{"formula": "SrCa3S4 (strontium calcium sulfide)", "sg": "Cmmm", "case": "at 300 K", "xc": "DFT-r2SCAN", "cubic force at classical thermal amplitudes (% of harmonic)": 18, "four-phonon percentage of the total scattering rate of heat-carrying phonons": 11, "wave-like tunneling share of κL in percent": 2}
{"formula": "NiPt(BO3)2", "sg": "R-3", "case": "at 300 K", "xc": "r2SCAN+U", "cubic force at classical thermal amplitudes (% of harmonic)": 12, "four-phonon percentage of the total scattering rate of heat-carrying phonons": 3, "wave-like tunneling share of κL in percent": 1}
{"formula": "CdAlBiTe (cadmium aluminum bismuth telluride)", "sg": "R3m", "case": "at 600 K", "xc": "r2SCAN+rVV10", "cubic force at classical thermal amplitudes (% of harmonic)": 29, "four-phonon percentage of the total scattering rate of heat-carrying phonons": 39, "wave-like tunneling share of κL in percent": 2}
{"formula": "PtS2 (platinum sulfide)", "sg": "Fd-3m", "case": "at 600 K", "xc": "DFT-r2SCAN", "cubic force at classical thermal amplitudes (% of harmonic)": 18, "four-phonon percentage of the total scattering rate of heat-carrying phonons": 8, "wave-like tunneling share of κL in percent": 1}
{"formula": "Cs2NaInF6 (cesium sodium indium fluoride)", "sg": "Fm-3m", "case": "at 300 K", "xc": "DFT-r2SCAN", "cubic force at classical thermal amplitudes (% of harmonic)": 27, "four-phonon percentage of the total scattering rate of heat-carrying phonons": 13, "wave-like tunneling share of κL in percent": 12}
{"formula": "CaSe2 (calcium selenide)", "sg": "I4/mcm", "case": "at 600 K", "xc": "DFT-r2SCAN", "cubic force at classical thermal amplitudes (% of harmonic)": 27, "four-phonon percentage of the total scattering rate of heat-carrying phonons": 13, "wave-like tunneling share of κL in percent": 11}
{"formula": "γ-FeO(OH)", "sg": "Cmc21", "case": "at 600 K", "xc": "r2SCAN+U+rVV10", "cubic force at classical thermal amplitudes (% of harmonic)": 27, "four-phonon percentage of the total scattering rate of heat-carrying phonons": 13, "wave-like tunneling share of κL in percent": 6}
{"formula": "BaLa2IrO6(O2)", "sg": "P2/m", "case": "at 600 K", "xc": "DFT-r2SCAN", "cubic force at classical thermal amplitudes (% of harmonic)": 23, "four-phonon percentage of the total scattering rate of heat-carrying phonons": 15, "wave-like tunneling share of κL in percent": 22}
{"formula": "Mg2GaVO6 (magnesium gallium vanadium oxide)", "sg": "R3", "case": "at 300 K", "xc": "DFT-r2SCAN", "cubic force at classical thermal amplitudes (% of harmonic)": 15, "four-phonon percentage of the total scattering rate of heat-carrying phonons": 24, "wave-like tunneling share of κL in percent": 12}
{"formula": "luzonite-type In3GaAs4", "sg": "P-43m", "case": "at 300 K", "xc": "r2SCAN+rVV10", "cubic force at classical thermal amplitudes (% of harmonic)": 17, "four-phonon percentage of the total scattering rate of heat-carrying phonons": 16, "wave-like tunneling share of κL in percent": 1}
{"formula": "Fe2BP3O12", "sg": "P63/m", "case": "at 300 K", "xc": "r2SCAN+U", "cubic force at classical thermal amplitudes (% of harmonic)": 13, "four-phonon percentage of the total scattering rate of heat-carrying phonons": 13, "wave-like tunneling share of κL in percent": 8}
{"formula": "CoSn(BO3)2", "sg": "R-3", "case": "at 600 K", "xc": "r2SCAN+U", "cubic force at classical thermal amplitudes (% of harmonic)": 18, "four-phonon percentage of the total scattering rate of heat-carrying phonons": 8, "wave-like tunneling share of κL in percent": 5}